Computed values

Mg₂Zn₃SeS₄ (space group No. 36) / a fit to the RPA's screening (on r2SCAN's bands) / inverse range of the screening 1.23 Å⁻¹
As₄Se₅ (space group No. 4) / a fit to the RPA's screening (on r2SCAN's bands) / inverse range of the screening 1.16 Å⁻¹
La₃InTe₆ (space group No. 11) / a fit to the RPA's screening (on r2SCAN's bands) / inverse range of the screening 1.20 Å⁻¹
MgAl₁₀O₁₆ (space group No. 8) / a fit to the RPA's screening (on r2SCAN's bands) / inverse range of the screening 1.46 Å⁻¹
Rb₂TiTeO₆ (space group No. 146) / a fit to the RPA's screening (on r2SCAN's bands) / inverse range of the screening 1.35 Å⁻¹
diopside (CaMgSi2O6) (space group C2/c) / a fit to the RPA's screening (on r2SCAN's bands) / inverse range of the screening 1.45 Å⁻¹
zinc-blende BeSe / a fit to the RPA's screening (on r2SCAN's bands) / inverse range of the screening 1.26 Å⁻¹
wurtzite CdSe (space group No. 186) / a fit to the RPA's screening (on r2SCAN's bands) / inverse range of the screening 1.17 Å⁻¹